We ran r2SCAN meta-GGA on CrSe2 (chromium diselenide) [#205] and found that its ΔHf is -0.59 eV/atom.

We ran r2SCAN meta-GGA on Cu4SnSb [R-3m] and found that its ΔHf is 0.16 eV/atom.

When Ti2Si3C5 [#44] is calculated with HSE06 hybrid DFT (remark: doubtful: it includes the strain energy of another functional's geometry), the ΔHf is -0.21 eV/atom.

When SrMg5P4 [#164] is calculated with PET-OMat-S+D3(BJ) (machine-learned potential), the ΔHf is -0.83 eV/atom.

We ran RPA@r2SCAN on Nb2PtAl3 [#156] and found that its ΔHf is -0.26 eV/atom.

We ran r2SCAN+D3(BJ)-ATM on AuPd2In [#139] and found that its ΔHf is -0.48 eV/atom.

When Y3NiAl5 [#189] is calculated with SevenNet-0 (machine-learned potential), the ΔHf is -0.55 eV/atom.

When FrAg4Br5 [#71] is calculated with PET-MAD-S 1.6 (machine-learned potential), the ΔHf is -0.75 eV/atom.

We ran PET-OMat-S (machine-learned potential) on Cu2PbTe3 [Imm2] and found that its ΔHf is -0.11 eV/atom.

We ran LAK on kesterite copper cadmium germanium sulfide (remark: doubtful: it includes the strain energy of another functional's geometry) and found that its ΔHf is -0.60 eV/atom.

When TiHfSi2 [#26] is calculated with optB86b-vdW (remark: doubtful: it includes the strain energy of another functional's geometry), the ΔHf is -0.77 eV/atom.

We ran r2SCAN+D3(BJ) on BaWS4 [#88] and found that its ΔHf is -1.30 eV/atom.